| Compound | Space group | System | Functional | Remark | Result |
|---|---|---|---|---|---|
| polar orthorhombic (Pca21) ZrO2 with Ge on 6.25% of the cation sites and uncompensated vacancies on 3.12% of the O sites | - | stress-free, one quasi-random Zr30Ge2O62 cell | r2SCAN+rVV10 | - | density 5.895 g/cm³; effective polar phonon frequency 293 cm-1 |
| amorphous InGaZnO4 (cooled at 270 K/ps) | - | O atom (bonded to 1 In, 1 Ga and 2 Zn; 3.76 Å from the defect) at an O vacancy (charge +2; the missing O was bonded to 2 In and 1 Zn; nearest metals Zn at 2.0 Å, In at 2.5 Å, In at 2.6 Å, Zn at 2.8 Å and Zn at 3.0 Å) | r2SCAN | such values missed their lab check; a learned potential made the glass; includes a lasting rearrangement of the glass; the sign means little, as η is near 1 | quadrupole coupling C_Q of ¹⁷O 3.12 MHz; field-gradient asymmetry η 0.92 |
| Al-doped rutile TiO₂ with 2 Al replacing Ti and 1 O vacancy per 16 formula units | - | most energetically favorable configuration examined, (100) film with +2% biaxial misfit strain, symmetry P1, ideal rutile parent-cell axes | PBEsol | the same calculation in PBEsol on the r2SCAN+rVV10 structure missed its lab check; the rutile cell can't hold a distortion that may lower it | optical permittivity along a 6.02; optical permittivity along b 6.26; optical permittivity along c 7.30 |
| an isolated pair of neutral Cu and Os atoms | - | lowest electronic state found, relative to the separate atoms | scalar-relativistic ωB97M-V | not checked against measurements | interaction energy (0.8 Å apart) 427.3 eV; interaction energy (0.9 Å apart) 251.8 eV |
| aqueous cleavage of the Si-O bond of Si(OH)2-O in the ring Si(OH)2O(SiH2O)3 (a cluster model of SiO2) by HF with H3O⁺ | - | reactants plus 3 explicit H2O, preformed etchant complex conc. 1 M, associative mechanism | r2SCAN-D4/SMD//B3LYP-D4 | this method missed its lab check | Gibbs energy barrier at 25 °C (largest rise from the reactants or any minimum reached first) 56.7 kJ/mol; log10 of the Eyring rate per bond in s⁻¹ (25 °C, 1 mol/L of preassociated etchant) 2.9 |
| low quartz (SiO₂) | - | N–P defect pair (N_O–P_Si), charge -1, spin 1/2, about C1 symmetry, nucleus: Si with 4 O at 1.60 to 1.62 Å, 2.99 Å from the atom with the most spin | DD-PBE0 on HSE06 geometries | this charge is never the stable one; the isotropic part lacks core polarization | isotropic ²⁹Si hyperfine coupling a 11.1 MHz; axial ²⁹Si hyperfine coupling b (A∥ = a + 2b) 0.47 MHz |
| gaseous CF3OCH3 | - | name: methyl trifluoromethyl ether | B2GP-PLYP-D3(BJ)//ωB97X-D3(BJ) | not checked against measurements | adiabatic electron affinity (the anion is in loosely held pieces) 0.58 eV; anion vertical detachment energy (the anion is in loosely held pieces) 5.67 eV |
| Mn at the Σ11 (113) symmetric tilt boundary about [11̄0] in fcc Cu | - | replacing Cu, 3.14 solute atoms per nm² | PBEsol + Landauer transport | the same calculation in r2SCAN missed its lab check on pure metals' clean boundaries; what a magnetic solute adds depends strongly on the functional; may not be converged | specific resistance added to the clean boundary's 0.159 fΩ m²; specific resistance 0.224 fΩ m²; mean electron reflection probability 20.3 %; Landauer conductance per area 0.9058 ×10¹⁵ S/m² |
| amorphous In-Ga-Zn-O (In:Ga:Zn = 4:1:1) | - | Zn atom (bonded to 4 O; to 5 O without the defect; 2.59 Å from the defect) at an O vacancy (charge +2; the missing O was bonded to 3 In and 1 Zn; nearest metals In at 2.4 Å, In at 2.6 Å, Zn at 2.6 Å, In at 2.7 Å and In at 3.3 Å) | r2SCAN | such values missed their lab check; a learned potential made the glass | quadrupole coupling C_Q of ⁶⁷Zn 38.3 MHz; field-gradient asymmetry η 0.52 |
| slab model of the monoclinic Hf₀.₅Zr₀.₅O₂ (011) surface (P21/c, free-standing, 8 cation layers) | - | layered Hf/Zr ordering, 5 adsorbed H₂O per face, 38 Å² surface cell | PBEsol on r2SCAN+rVV10 geometries | not checked against measurements; some molecules are loosely bound and turn easily; sensitive to the arrangement of H | magnitude of the difference between its faces' vacuum levels 0.02 eV |
| bare copper(111) versus amorphous SiO₂, OH coverage 4.1 nm⁻² | - | initial uptake of MoCl5 after the inhibitor acetylacetone (enol) (100 Pa; a layer with a one-molecule gap in each cell wherever it stays), 10 Pa precursor partial pressure | transition-state theory on r2SCAN+rVV10 (no better than guessing on published processes) | this method missed its lab check on sticking probabilities; first steps on ideal surfaces, not a film's selectivity; one patch of a glass that a learned potential made; the slab has a lower form; this approach missed its lab check on selectivity; uptake on Cu(111) may be too high; uptake on SiO2 may be too low | log10 of the uptake rate on Cu(111) over that on SiO2 (250 °C) 1.0; log10 of the uptake rate on Cu(111) over that on SiO2 (400 °C) 1.8; log10 of the uptake rate on Cu(111) over that on SiO2 (550 °C) 2.2 |
| excess La atom in non-crystalline Si₂N₂O | - | total charge +2, EF halfway between the band edges, sample mean over cells with the metal at each cell's lowest-energy site | DD-PBE0 on r2SCAN geometries | not checked against measurements; a learned potential made the glass; charge or spin leaves the guest in some cells; the guest binds to a flaw of the glass in some cells; the glass settled further in some cells | solution energy (against a free La atom) -4.77 eV |
| Al₇BN₈ | #8 | Hf-for-B substitution, atomically ordered alloy, each species in equilibrium with its pure elemental phase | r2SCAN with HSE06 band edges | not converged with the cell's size; not checked against measurements | formation energy with Fermi level in mid gap -2.69 eV; most stable charge with Fermi level in mid gap 1 e |
| bare W(110) slab | - | reaction HfCp(NMe2)3 → Hf(C5H5)(NMe2)2* + NMe2* (HfCp(NMe2)3 = (cyclopentadienyl)tris(dimethylamido)hafnium) at a full inhibitor layer of methanesulfonic acid (bound by MeSO3H → CH3SO3* + ½ H2; 6.1 per nm²), less one molecule per cell,, 1.48 nm² supercell | optB88-vdW//r2SCAN+rVV10 | not checked against measurements; a lower path may exist; from a constrained structure, not a true saddle; the inhibitors move aside, over an unknown barrier | transition-state energy (relative to the separated reactants) 5.16 eV; activation barrier (from the adsorbed state) 6.19 eV; shift of the transition-state energy by the inhibitor (inhibited less uninhibited surface, each at its best site) 7.39 eV |
| cubic GaP | - | N in an interstitial position | r2SCAN | - | distance from the N atom to its nearest neighbour, P (charge +1) 1.70 Å; distance from the N atom to its nearest neighbour, P (charge 0) 1.62 Å; distance from the N atom to its nearest neighbour, P (charge -1) 1.63 Å |
| amorphous In-Ga-Zn oxide (In:Ga:Zn = 1:1:2) | - | Zn atom (bonded to 4 O; 2.34 Å from the defect) at interstitial H (charge -1; as H on metal; nearest metals Zn at 1.7 Å, In at 2.1 Å, Zn at 2.3 Å, Ga at 2.6 Å and In at 3.2 Å) | HSE06 on r2SCAN geometries | such values missed their lab check; a learned potential made the glass; usually not the lowest form at this charge; the sign means little, as η is near 1 | quadrupole coupling C_Q of ⁶⁷Zn 21.9 MHz |
| reaction CCCHCHCC* → CHCHCC* + C2* on Si/Ti-terminated C54-TiSi2(131) (axes a < b < c) | - | - | rev-vdW-DF2 | not checked against measurements | reaction energy (each species adsorbed separately) 0.14 eV |
| isolated slab with 2 metal-atom layers built from bulk ferroelectric Pca21 ZrO₂ in the (100) orientation | - | bulk polarization along c, pristine surfaces | r2SCAN+rVV10 | not checked against measurements; the film left that phase as it relaxed, and what it became depends on the search | excess energy per surface area (mean of both faces, relative to the crystal) 1.559 J/m²; energy relative to the bulk monoclinic (P21/c) phase 1287.3 meV per cation; magnitude of the difference between its faces' vacuum levels 0.00 eV |
| 4H-SiC | #186 | N–vacancy defect pair (N_C–V_C), lowest-energy structure taken separately for each charge | r2SCAN | its two charges lie on unlike sites or axes; not checked against measurements | transition level above valence band (+1/0) 1.32 eV; pressure coefficient of the transition level's height above the valence band (+1/0) 12 meV/GPa; pressure coefficient of the transition level's depth below the conduction band (+1/0) -10 meV/GPa |
| reaction Ni(CH2CHCH2)(Cp)* + H* → Ni(Cp)* + CH3CHCH2* on Ni(111) | - | - | rev-vdW-DF2 | this method missed its lab check; the path may rise further; a much lower path may exist; only an estimate, as no saddle converged | activation barrier from the separately adsorbed reactants 1.20 eV |
| Si–O bond cleavage in Si(OH)F₂-OSiH₃ (a cluster model of SiO₂) by HF₂⁻ in aqueous solution | - | 6 additional explicit water molecules, 1 M etchant, associative pathway, not the lowest path found | LC-ωPBE-D3(BJ)/SMD//B3LYP-D4 | this method missed its lab check | Gibbs energy barrier at 25 °C (largest rise from the reactants or any minimum reached first) 34.6 kJ/mol |
| clean GaN(0001)-2×2 with Ga adatoms | - | band of the wag of H bonded to two Ga (mixed with the bend of GaH bonded to three N; one mode per cell) at the reacting site after the step H2(g) → H* + H* (at an adatom and the nearest rest atom (bare Ga and bare Ga)), cell area 1.0 nm² | PBEsol | not checked against measurements; the product may have lower forms; less sure, as it couples to atoms that were held | infrared intensity (per cell, field normal to the surface) 0.0 km/mol |
| C14 Laves phase Re₂Sc | - | r2SCAN lattice parameters and atomic positions | HSE06 | - | mean Fermi velocity 5.55 ×10⁵ m/s |
| initially bare monoclinic HfO2(-111), after replacing 1.5 O per nm² by 2 Cl each | - | removal of one surface atom as HfCl4(g), 1.31 nm² cell | HSE06//r2SCAN+rVV10 | not checked against measurements; an upper bound | removal energy (at the easiest site found, with any ligands taken from the surface) 6.81 eV |
| aqueous [TiCl(OH)(H2O)4]²⁺ | - | octahedral, singlet | B3LYP-D4/C-PCM with no outer waters | - | highest harmonic wavenumber 3813 cm-1 |
| H_ad on the Al/Sc-terminated (111) facet of Al₃Sc | - | - | rev-vdW-DF2 | - | net Bader charge on the adsorbate -0.86 e; work function change on adsorption (one adsorbate per 1.16 nm²) -0.03 eV; highest harmonic wavenumber of the adsorbate 1076 cm-1 |
| wet-etch reaction in which aqueous HF₂⁻ breaks the Si-Si bond of silicon modeled as a Si(SiH₃)₂(OH)-SiH₃ cluster | - | no further explicit waters, etchant at 1 mol/L, associative path | DLPNO-CCSD(T)/CBS//B3LYP-D4 plus ωB97M-V/SMD solvation | this method missed its lab check; with so few waters the separated reactants lie too high, so the etchant seems too reactive | Gibbs energy barrier at 25 °C (largest rise from the reactants or any minimum reached first) 63.6 kJ/mol; log10 of the Eyring rate per bond in s⁻¹ (25 °C, 1 mol/L of etchant) 1.6 |
| a-In-Ga-Zn-O (In:Ga:Zn = 2:1:1) containing an H_i defect | - | realization no. 1 of the 171-atom cell | HSE06 + transition-state theory with r2SCAN prefactors | a learned potential made the glass; the activation energy is too high, to judge by measurements | activation energy of the defect's diffusivity (charge +1, 100 to 400 °C) 1.10 eV; log10 of the diffusivity's Arrhenius prefactor in cm²/s (charge +1, 100 to 400 °C) -1.1 |
| reaction Ru(Me-amd)2(CO)2* + H* → Ru(Me-amd)(CO)2* + HMe-amd* on Ru(0001) precovered with 5.0 H per nm² | - | 1.59 nm² cell, HMe-amd: N,N'-dimethylacetamidine, Me-amd: N,N'-dimethylacetamidinate | harmonic transition-state theory on rev-vdW-DF2 | this method missed its lab check on clean surfaces' barriers; the saddle has no imaginary mode on a rigid slab; the search may have missed a lower arrangement of the layer; the barrier may be too low, as DFT didn't follow the whole path; DFT didn't follow the whole path; may be too fast, as any rise to the separated fragments isn't counted | log10 of the forward rate constant in s⁻¹ (200 °C, per site at unit coverages) 5.4; log10 of the forward rate constant in s⁻¹ (300 °C, per site at unit coverages) 6.8; log10 of the forward rate constant in s⁻¹ (400 °C, per site at unit coverages) 7.8 |
| beryllium- and tin-codoped wurtzite GaN, with 16.7% and 16.7% of cation sites occupied, respectively | - | fully relaxed, one Ga₃₂Be₈Sn₈N₄₈ SQS, uniform switching through the layered hexagonal (P6_3/mmc) structure | PBEsol | not checked against measurements | switching barrier 381.7 meV per formula unit; energy of the reversed state relative to the start, with the dopants left in place 0.7 meV per formula unit; spontaneous polarization (half the charge switched along c) 133.5 μC/cm² |
| silicon–chlorine bond scission in SiCl₃-Cl on reaction with HF₂⁻ under aqueous conditions | - | 3 additional explicit H₂O, etchant at 1 mol L⁻¹, associative reaction path | PBE0-D3(BJ)/SMD//B3LYP-D4 | this method missed its lab check; the change with temperature is unreliable | log10 of the Eyring rate per bond in s⁻¹ (80 °C, 1 mol/L of etchant) 3.8 |
| t-phase HfO₂ (space group P42/nmc) with 6.25 cation% Y and 6.25 cation% Nb | - | coherent with the (001) plane of the polar phase at -2% biaxial strain, in its own most stable orientation, one SQS supercell (Hf₂₈Y₂Nb₂O₆₄) | r2SCAN | not checked against measurements; the tetragonal cell is distorted, and is tetragonal only on average | shortest edge of the pseudocubic cell 4.942 Å; middle edge of the pseudocubic cell 5.152 Å; longest edge of the pseudocubic cell 5.281 Å |